First-principles data

[GGA-PBEsol] ZrY2N3 in P-3m1, #164: modulus of rigidity = 148 GPa, modulus of elasticity = 357 GPa